First-principles data

HfTaN (#129) was studied in Ziman's formula (on r2SCAN's electron-phonon coupling, with PBEsol's spin-orbit correction), where its (1/ρ)(dρ/dT) of the phonon-limited resistivity at 300 K in r2SCAN with any SOC correction equals 0.392 % per K.
ZrSnTe (#129) was studied in Ziman's formula (on r2SCAN's electron-phonon coupling, with PBEsol's spin-orbit correction), where its (1/ρ)(dρ/dT) of the phonon-limited resistivity at 300 K in r2SCAN with any SOC correction equals 0.357 % per K.
TaPt (P4/mmm) was studied in Ziman's formula (on r2SCAN's electron-phonon coupling, with PBEsol's spin-orbit correction), where its (1/ρ)(dρ/dT) of the phonon-limited resistivity at 300 K in r2SCAN with any SOC correction equals 0.356 % per K.
Within Ziman's formula (on r2SCAN's electron-phonon coupling, with PBEsol's spin-orbit correction), Zr₆Tc₅Au (#164) (spin-orbit: if heavy) is found to have a (1/ρ)(dρ/dT) of the phonon-limited resistivity at 300 K in r2SCAN with any SOC correction of 0.365 % per K.
Ti₃SnN₂ (#194) was studied in Ziman's formula (on r2SCAN's electron-phonon coupling, with PBEsol's spin-orbit correction), where its (1/ρ)(dρ/dT) of the phonon-limited resistivity at 300 K in r2SCAN with any SOC correction equals 0.435 % per K.
Within Ziman's formula (on r2SCAN's electron-phonon coupling, with PBEsol's spin-orbit correction), MgPd2Pt5 (I4/mmm) is found to have a (1/ρ)(dρ/dT) of the phonon-limited resistivity at 300 K in r2SCAN with any SOC correction of 0.351 % per K.
Th2C2As (C2/m) (spin-orbit: if heavy) was studied in Ziman's formula (on r2SCAN's electron-phonon coupling, with PBEsol's spin-orbit correction), where its (1/ρ)(dρ/dT) of the phonon-limited resistivity at 300 K in r2SCAN with any SOC correction equals 0.405 % per K.
NaAuBi (#216) was studied in Ziman's formula (on r2SCAN's electron-phonon coupling, with PBEsol's spin-orbit correction), where its (1/ρ)(dρ/dT) of the phonon-limited resistivity at 300 K in r2SCAN with any SOC correction equals 0.340 % per K.
Within Ziman's formula (on r2SCAN's electron-phonon coupling, with PBEsol's spin-orbit correction), Ta₈Mo (#139) is found to have a (1/ρ)(dρ/dT) of the phonon-limited resistivity at 300 K in r2SCAN with any SOC correction of 0.351 % per K.
Ba₂IrZn (#160) was studied in Ziman's formula (on r2SCAN's electron-phonon coupling, with PBEsol's spin-orbit correction), where its (1/ρ)(dρ/dT) of the phonon-limited resistivity at 300 K in r2SCAN with any SOC correction equals 0.341 % per K.
Within Ziman's formula (on r2SCAN's electron-phonon coupling, with PBEsol's spin-orbit correction), PtBe₂ (#70) is found to have a (1/ρ)(dρ/dT) of the phonon-limited resistivity at 300 K in r2SCAN with any SOC correction of 0.447 % per K.
Within Ziman's formula (on r2SCAN's electron-phonon coupling, with PBEsol's spin-orbit correction), PbTi3N2 (P63/mmc) is found to have a (1/ρ)(dρ/dT) of the phonon-limited resistivity at 300 K in r2SCAN with any SOC correction of 0.419 % per K.